DFT results

gaseous Sb(SiH3)3, name: tris(silyl)antimony by ωB97M-V//ωB97X-D3(BJ) -> antimony 5p content of the orbital containing the added electron in the relaxed negative ion 41 %, silicon 3p content of the orbital containing the added electron in the relaxed negative ion 34 %, silicon 3s content of the orbital containing the added electron in the relaxed negative ion 14 %, hydrogen 1s content of the orbital containing the added electron in the relaxed negative ion 7 %, r_rms (added-electron orbital, anion at its optimized geometry) 2.6 Å
gaseous Sb(NH2), name: amidoantimony by ωB97M-V//ωB97X-D3(BJ) -> antimony 5p content of the orbital containing the added electron in the relaxed negative ion 98 %, r_rms (added-electron orbital, anion at its optimized geometry) 2.0 Å
gaseous SbF2, name: antimony difluoride by ωB97M-V//ωB97X-D3(BJ) -> antimony 5p content of the orbital containing the added electron in the relaxed negative ion 90 %, fluorine 2p content of the orbital containing the added electron in the relaxed negative ion 8 %, r_rms (added-electron orbital, anion at its optimized geometry) 1.9 Å